Computed values

- CF$_2$ on AlN(10$\bar{1}$0) (F on every top Al, H on every top N, one each), molecularly adsorbed at 1.08 per nm²: ωB97M-V//r2SCAN+rVV10 (remark: not checked against measurements; at best metastable, as a reacted form is lower in r2SCAN+rVV10) adsorption energy (negative if bound) -0.41 eV
- gas-phase TS for protolytic formation of Ti(NH$_2$NH)Cl$_3$ from Ti(CH$_3$)Cl$_3$ and N$_2$H$_4$ with release of CH$_4$, on the singlet potential energy surface: ωB97X-D3(BJ) Ti-C distance (breaking bond) 2.31 Å, Ti-C Mayer bond order (breaking bond) 0.70, H-N distance (breaking bond) 1.23 Å, H-N Mayer bond order (breaking bond) 0.43, Ti-N distance (forming bond) 2.08 Å, Ti-N Mayer bond order (forming bond) 1.05
- amorphous indium-zinc oxide (1:5 In:Zn), O atom (of a hydroxyl; neighbours Zn at 2.02 Å (which has 4 O), Zn at 2.04 Å (4 O), Zn at 2.20 Å (5 O); H at 0.972 Å; 0.97 Å from the defect) at interstitial H (charge +1; as a hydroxyl; nearest metals Zn at 2.4 Å, Zn at 2.4 Å, Zn at 2.6 Å, Zn at 2.7 Å and Zn at 2.7 Å), smeared by 1 eV, energy axis anchored to the peak position measured for ZnO: LAK with a full core hole on r2SCAN geometries (remark: such values missed their lab check; a learned potential made the glass) onset of the O K-edge absorption (where the cross-section reaches 0.25 Mb) 533.63 eV, centroid of the O K-edge absorption (over 528 to 548 eV) 539.11 eV, peak energy of the O K-edge absorption (the only peak) 536.3 eV
- cleavage of AlI$_3$* into AlI$_2$* and I* on the Al/Cu-terminated (101) surface of θ-phase CuAl$_2$: rev-vdW-DF2 (remark: this method puts whole depositions too far uphill) reaction energy (each species adsorbed separately) -0.10 eV
- amorphous Ta$_2$O$_5$ surface bearing 4.7 OH groups per nm², reaction O-AlEt2* + H2O → O-AlEt(OH)* + C2H6 (co-reactant's ligand exchange; following O-H* + AlEt3 → O-AlEt2* + C2H6; the grafted Al is bonded to one O and one OH of the surface), periodic surface cell, 1.27 nm²: ωB97M-V//r2SCAN+rVV10 (remark: r2SCAN+rVV10 missed its lab check on barriers; a lower path may exist; one patch of a glass that a learned potential made) activation barrier (from the adsorbed state) 1.15 eV, transition-state energy (relative to the separated reactants) 0.24 eV, reverse barrier (from the adsorbed products) 2.07 eV
- reaction Ni(tmeda)Cl2* → Ni(tmeda)Cl* + Cl* on Ni/Si-terminated NiSi(111) precovered with 5.2 Cl per nm², 1.54 nm² cell, tmeda: tetramethylethylenediamine: rev-vdW-DF2 (remark: the layer rearranges into a higher form than its reference, and a lower one may exist; the search may have missed a lower arrangement of the layer) Ni-Cl distance in the transition state (breaking bond) 2.51 Å, magnitude of the transition state's imaginary frequency (rigid slab) 25 cm-1, net Bader charge on the adsorbate in the transition state -0.45 e, zero-point correction to the forward barrier -0.01 eV
- TaCl5 adsorbed on bare Al(111), coverage 0.91 per nm², intact: r2SCAN+rVV10 deformation energy of the surface 0.33 eV, deformation energy of the adsorbate 2.75 eV, interaction energy of the deformed adsorbate and surface -4.38 eV, nonlocal dispersion term of the adsorption energy -0.55 eV, zero-point energy change on adsorption 0.00 eV, highest harmonic wavenumber of the adsorbate 336 cm-1
- alpha-Al2O3 (space group R-3c), N on O's site, net spin 0 μB at charge +1 and 1 μB at charge 0: DD-r2SCAN + one-dimensional multiphonon theory with HSE06 coupling (remark: the spin is unsure; a lower electronic state was found; one vibration describes it poorly; near or past the s-wave limit, so it only shows fast capture; such values missed their lab check badly, and real capture can be far faster) direct multiphonon capture cross-section at 300 K (hole capture at charge 0) 2.7e-14 cm²
- uncovered (0001) face of ruthenium, gain peak (mostly the C-H stretch of CH3 bonded to N; the higher in wavenumber of 2 such) in the infrared difference spectrum (after less before, reacting groups only, field normal to the surface, 20 cm-1 line width) of the step Hf(NMe2)4 → Hf(NMe2)3* + NMe2*, supercell cross-section 1.0 nm²: r2SCAN+rVV10 (remark: not checked against measurements; the product may have lower forms) infrared intensity gained (per cell, as that of one line of the same height) 1.3 km/mol
- bare GaN(10-10), ordered monolayer of the carboxylic acid C13H26O2 (R-COOH → RCOO* + H*, R = dodecyl, H* on a surface anion): r2SCAN+rVV10 on rev-vdW-DF2 geometries (remark: not checked against measurements; a small difference, which magnifies errors) reaction energy per added molecule (on going from 2.43 to 3.04 per nm², negative if favourable) -4.6 eV, reaction energy per added molecule (on going from 3.04 to 4.06 per nm², negative if favourable) -3.1 eV
- surface reaction Ir(CH$_2$CHCH$_2$)$_3$_ads → Ir(CH$_2$CHCH$_2$)$_2$(CH$_2$CHCH)_ads + H_ads on Ir(211) with 7.7 × 10¹⁴ cm⁻² of preadsorbed CO, cell cross-section 1.82 nm^2: r2SCAN+rVV10//rev-vdW-DF2 (remark: the same calculation in rev-vdW-DF2 missed its lab check on clean surfaces' barriers; any barrier to entering the layer is left out) energy of the transition state relative to the gas-phase reactant -2.36 eV
- α-quartz germanium dioxide, V$_\text{Ge}$-H$_\text{i}$, q = -3: r2SCAN Bader charge of Ge (one atom 3.4 Å from the defect's centre, the higher in value of 2 sorts there) 2.49 e, Bader charge of Ge (one atom 4.4 Å from the defect's centre) 2.49 e, Bader charge of Ge (one atom 4.5 Å from the defect's centre) 2.49 e, Bader charge of O (mean over 2 atoms 4.5 Å from the defect's centre) -1.23 e, Bader charge of O (mean over 3 atoms 4.8 Å from the defect's centre) -1.27 e
- 1L SnSiSeTe (SnS-type, top Si/Te, bottom Sn/Se), diagonal-displacement phase, variable-cell relaxed: PBEsol (remark: not checked against measurements; the gap closes, so it's sensitive to the k-mesh) energy relative to the polar form 3.39 meV per 4-atom cell
- clean anatase TiO$_2$(101), Si atom (bonded to 4 F, and to O of the surface) of intact adsorbed SiF4, surface coverage 0.86 nm⁻²: PBEsol ΔSCF on r2SCAN+rVV10 geometries (remark: its lab check passed, but had no case like this; at best metastable, as a reacted form is lower) core-level Si 2p3/2 binding energy (from the vacuum level of the adsorbate-free surface, calibrated to one measured line) 108.85 eV
- In–As bond oxidation in In(OH)$_2$(H$_2$O)-AsH$_2$ (InAs cluster model) by aqueous Br$_2$, 3 additional explicit water molecules, 1 M etchant, stepwise oxidation: PBE0-D3(BJ)/SMD//B3LYP-D4 (remark: this method missed its lab check; no saddle was found, so a constrained structure stands in for it; includes the metal's uptake of water; the metal may hold too few waters) Gibbs energy of the first transition state relative to the separated reactants (As-Br forms and Br-Br breaks, 25 °C) 4.2 kJ/mol
- magnesium oxide (space group Fm$\bar{3}$m, cubic), Na$_\text{Mg}$-Ti$_\text{Mg}$, charge 0, spin 1/2, about Cs symmetry, nucleus: O with 1 Ti at 1.98 Å, 4 Mg at 2.04 to 2.22 Å and 1 Na at 2.24 Å, 1.98 Å from the atom with the most spin: DD-PBE0 on HSE06 geometries isotropic ¹⁷O hyperfine coupling a 2.97 MHz, axial ¹⁷O hyperfine coupling b (A∥ = a + 2b) 0.48 MHz, quadrupole coupling eQVzz/h of ¹⁷O 1.21 MHz, net spin on the atom (in its Voronoi cell) -0.005 electrons
- gaseous HOCl, name: hypochlorous acid: binary-encounter-Bethe (BEB) theory on G0W0 levels//ωB97X-D3(BJ) (remark: not checked against measurements) electron-impact ionization rate coefficient (Maxwellian electrons, kT = 2 eV) 7.6e-17 m³/s, electron-impact ionization rate coefficient (Maxwellian electrons, kT = 3 eV) 7.5e-16 m³/s, electron-impact ionization rate coefficient (Maxwellian electrons, kT = 5 eV) 5.7e-15 m³/s, electron-impact ionization rate coefficient (Maxwellian electrons, kT = 10 eV) 3.3e-14 m³/s
- bare (100) facet of NiO, etch step NF3(g) → F (on 1 Ni) + NF2 (on 1 Ni) (NF3 breaking its N-F bond), 1.38 nm^2 surface supercell: transition-state theory on r2SCAN+rVV10 (remark: not checked against measurements; a spin crossing wasn't calculated; no Hubbard U) log10 of the rate of crossing the barrier in s⁻¹ (from the gas at 1 Torr, per free site, 250 °C) 3.9, log10 of the rate of crossing the barrier in s⁻¹ (from the gas at 1 Torr, per free site, 600 °C) 3.4, log10 of the rate constant of crossing the barrier in s⁻¹ (from the adsorbed state, 25 °C) 8.1, log10 of the rate constant of crossing the barrier in s⁻¹ (from the adsorbed state, 250 °C) 10.2, log10 of the rate constant of crossing the barrier in s⁻¹ (from the adsorbed state, 600 °C) 11.3
- platinum (space group Fm$\bar{3}$m, cubic), under [100] uniaxial tensile stress: r2SCAN (remark: a lower, probably false magnetic state was set aside; past the first instability in r2SCAN) distance between the Pt-Pt neighbours that the load stretches most (at 37.5% tensile strain) 3.266 Å, distance between the Pt-Pt neighbours that the load stretches most (at 40% tensile strain) 3.305 Å
- an O vacancy with 2 N in place of 2 O beside it near the interface of amorphous Al2O3 on β-Ga2O3(-201), 1.1 Å into the β-Ga2O3 from interface 1: HSE06 (remark: one site in one model; a metastable level; involves a charge at which two N have bonded as N2 or its anion; the defect moves or rebonds away from this site; includes a wider rearrangement of the stack; a broken-symmetry spin state; this method missed its lab check) transition level above valence band of β-Ga2O3 (+3/+2) 1.71 eV
- α-cristobalite SiO$_2$(101), θ(F) = 4.9 nm⁻², ligand transfer F* + GaCl3 → Cl* + GaFCl2, which hands Cl to a top Si atom (originally bonded to 3 O and 1 F), 1.63 nm^2 surface supercell: r2SCAN+rVV10 (remark: this method missed its lab check on barriers; a higher saddle may lie on the way) activation barrier (from the adsorbed state) 1.23 eV, transition-state energy (relative to the separated reactants) 0.71 eV, reverse barrier (from the adsorbed products) 0.49 eV, overall barrier (largest rise from any state to a later one, desorption included) 1.41 eV
- wurtzite beryllium oxide, B$_\text{O}$ center, q = -3: r2SCAN distance from B to Be (the 2 nearest Be) 1.70 Å, stretching force constant between B and Be (the 2 nearest Be) 13.4 eV/Å², distance from B to Be (the 3rd nearest Be) 1.74 Å, stretching force constant between B and Be (the 3rd nearest Be) 11.8 eV/Å², distance from B to Be (the 4th nearest Be) 1.74 Å, stretching force constant between B and Be (the 4th nearest Be) 10.5 eV/Å²
- amorphous Ni60Al15C25, melt-quenched, begun with parallel moments: r2SCAN on PBEsol geometries (remark: some light atoms bonded to each other; this functional tends to overestimate metals' moments; a learned potential made the glass) density of states at the Fermi level 0.40 states/(eV atom)
- amorphous gallium-zinc oxide (5:1 Ga:Zn), Ga atom (bonded to 4 O; 3.43 Å from the defect) at an O vacancy holding one H (charge -1; as H on metal; the missing O was bonded to 2 Ga and 1 Zn; nearest metals Ga at 1.6 Å, Ga at 1.6 Å, Zn at 2.3 Å, Ga at 2.9 Å and Ga at 3.1 Å): r2SCAN (remark: not checked against measurements; a learned potential made the glass; metals trap two of the electrons; without the cell's charged background, about 0.2 eV higher per unit of positive charge; with the core hole its sign may differ) initial-state Ga 1s binding-energy shift (relative to its element's mean in the defect-free film) -0.29 eV, initial-state Ga 1s binding-energy shift (relative to the same atom without the defect) -0.01 eV
- H-terminated Si(110) (one H per top-layer Si atom), F atom (bonded to Si of the surface; one of 3 alike) of reacted ClF3 (split into Cl (on Si) and 3 × F (on Si)), surface coverage 0.80 nm⁻²: HSE06 ΔSCF on r2SCAN+rVV10 geometries (remark: other products may be lower) core-level F 1s binding energy (from the vacuum level of the adsorbate-free surface, calibrated to one measured line) 691.15 eV
- polar orthorhombic (Pca21) ZrO2 with Pr on 12.5% of the cation sites and compensating vacancies on 3.12% of the O sites, stress-free, one quasi-random Zr28Pr4O62 cell, single domain, axis 1 the long one and 3 along the polarization as counted from fluorite: r2SCAN+rVV10 (remark: not checked against measurements; the polar phase is strongly distorted) piezoelectric constant d33 0.0 pm/V, piezoelectric constant d31 0.8 pm/V, piezoelectric constant d32 -1.8 pm/V, piezoelectric constant d15 3.8 pm/V, piezoelectric constant d24 12.1 pm/V, piezoelectric constant d33,f of a clamped film (along c) -0.49 pm/V
- bare, unpassivated (001) surface of the monoclinic polymorph of HfO$_2$, F atom (bonded to 2 Hf of the surface; F-surface Hf 2.06 to 2.16 Å) of reacted ClF3 (split into ClF (on O) and 2 × F (on Hf)), surface coverage 0.95 nm⁻²: PBEsol ΔSCF on r2SCAN+rVV10 geometries (remark: not checked against measurements; the surface is metastable, as it has a lower form; other products may be lower) core-level F 1s binding-energy shift (relative to F bonded to Cl in gaseous ClF3, a mean over 3 such atoms) -2.73 eV
- gas-phase abstraction Mo((CH3)3CN)2(N(CH3)2)2 + CH3 → Mo(CH3C(CH2)(CH3)N)((CH3)3CN)(N(CH3)2)2 + CH4: ωB97M-V//ωB97X-D3(BJ) (remark: this method missed its lab check on activation energies) activation enthalpy at 298 K (from separated reactants, doublet path) 47.8 kJ/mol
- β-silicon nitride (space group P6$_3$/m, hexagonal), P$_\text{Si}$-P$_\text{Si}$, spin state with total moment 0 μB for defect charge +2 and 1 μB for defect charge +1: HSE06 (remark: one charge is never the lowest (negative U); the pair isn't bound at some charges) mass-weighted displacement ΔQ between the charge states (+2/+1) 2.37 amu^½ Å, largest displacement of an atom between the charge states (+2/+1) 0.30 Å
- BH$_3$* + Cl* → BH$_2$* + HCl* on Mo(321) (7.2 Cl/nm² precoverage), cell cross-section 1.11 nm^2: harmonic transition-state theory on RPBE//rev-vdW-DF2 (remark: the layer rearranges into a higher form than its reference, and a lower one may exist) log10 of the forward rate constant in s⁻¹ (200 °C, per site at unit coverages) -5.8, log10 of the forward rate constant in s⁻¹ (300 °C, per site at unit coverages) -2.3, log10 of the forward rate constant in s⁻¹ (400 °C, per site at unit coverages) 0.2, log10 of the backward rate constant in s⁻¹ (300 °C, per site at unit coverages) 5.5
- amorphous Ga-Zn oxide (Ga:Zn = 2:1), O atom (bonded to 2 Ga and 1 Zn; 3.27 Å from the defect) at an O vacancy holding one H (charge -1; as H on metal; the missing O was bonded to 2 Ga and 1 Zn; nearest metals Zn at 1.8 Å, Ga at 1.8 Å, Ga at 2.4 Å, Ga at 3.0 Å and Ga at 3.2 Å): r2SCAN (remark: not checked against measurements; a learned potential made the glass; it may ionize in a larger cell; metals trap two of the electrons; without the cell's charged background, about 0.2 eV higher per unit of positive charge; with the core hole its sign may differ) initial-state O 1s binding-energy shift (relative to its element's mean in the defect-free film) -0.35 eV, initial-state O 1s binding-energy shift (relative to the same atom without the defect) -0.34 eV
- amorphous Ga-Zn oxide (Ga:Zn = 1:5), O atom (bonded to 4 Zn; 3.45 Å from the defect) at an O vacancy (charge +2; the missing O was bonded to 1 Ga and 2 Zn; nearest metals Zn at 2.0 Å, Zn at 2.7 Å, Ga at 2.7 Å, Zn at 2.8 Å and Zn at 3.0 Å): r2SCAN (remark: such values missed their lab check; a learned potential made the glass; includes a lasting rearrangement of the glass) quadrupole coupling C_Q of ¹⁷O 2.10 MHz, field-gradient asymmetry η 0.13